Computed values

Calculations on fcc Rh bicrystal with an asymmetric 52.2° Σ75 boundary (3 -4 0)∥(2 -11 10) and interstitial C at the boundary (MLFF-screened site, rank 1 out of 141 counting from the most stable, areal solute concentration 0.92 atoms/nm²) with DFT-PBEsol (remark: not checked against measurements) yield a solute energy relative to that at its most favourable site in bulk Rh (negative values indicate a segregation tendency) of -0.86 eV.